When KLaTc2O6 (space group Pmma) is calculated with r²SCAN, the mass density is 6.28 g cm⁻³, the energy relative to the most stable decomposition products is -66 meV/atom and the E_coh is 5.76 eV per atom.
We ran r2SCAN+rVV10 on scheelite-type LuVO4 (space group I41/a) and found that its mass density is 7.17 g cm⁻³, its energy relative to the most stable decomposition products is -200 meV/atom and its E_coh is 6.77 eV per atom. As measured, LuVO4 (zircon type, I41/amd) has a density of 6.23 g/cm³.